{"formula": "Si(100)-(2×1), with one OH and one H on each dimer, and every OH on the same side of the row", "case": "C atom (in a molecule with no bond to the surface; bonded to O and 2 C) of intact adsorbed acetone, coverage 0.85 per nm²", "xc": "HSE06 ΔSCF on r2SCAN+rVV10 geometries", "remark": "the surface is metastable, as it has a lower form; at best metastable, as a reacted form is lower; less sure, as electrons probably drifted into a level that the hole pulls down; a charge-transfer final state, so the main line may lie higher", "C 1s binding energy (referenced to the vacuum level of the adsorbate-free surface, calibrated to one measured line) [eV]": 292.29}
{"formula": "bare AlN(10-10)", "case": "C atom (bonded to 3 F and C; one of 2 alike) of intact adsorbed hexafluoroacetylacetone (enol), coverage 1.08 per nm²", "xc": "r2SCAN ΔSCF on r2SCAN+rVV10 geometries", "remark": "its lab check passed, but had no case like this; at best metastable, as a reacted form is lower; less sure, as electrons probably drifted into a level that the hole pulls down", "C 1s binding energy (referenced to the vacuum level of the adsorbate-free surface, calibrated to one measured line) [eV]": 297.40}